DFT results

With RPBE//rev-vdW-DF2, we obtain for OH adlayer on the Rh(100) surface (slab cell with a surface area of 1.16 nm²) (remark: lies above a mixture of thinner and denser layers in rev-vdW-DF2) an average formation energy per adsorbate with respect to H2O and H2 gases, 5.2 adsorbates/nm² of 0.00 eV and an average formation energy per adsorbate with respect to H2O and H2 gases, 8.6 adsorbates/nm² of 0.13 eV.

With RPBE//rev-vdW-DF2, we obtain for an adlayer of atomic O on Al/Cu-terminated η2-CuAl(001) (axes b < c < a) (1.23 nm² cell) (remark: not checked against measurements; the surface itself rearranges; lies above a mixture of thinner and denser layers in rev-vdW-DF2) an average formation energy per adsorbate at a coverage of 4.1 nm⁻², relative to gas-phase O2 of -3.43 eV.